| Crystal | Space group | Case | Functional | Remark | Result |
|---|---|---|---|---|---|
| RuPt2CuAl2 | P-4m2 | - | HSE12s | - | density of states within about 0.4 eV of the Fermi energy 0.392 states/eV per atom |
| cooperite (PtS) | - | substitutional Sn on the S site (Sn_S), substitution level 1/16 | DFT-PBEsol | doubtful | substitution energy 3.07 eV |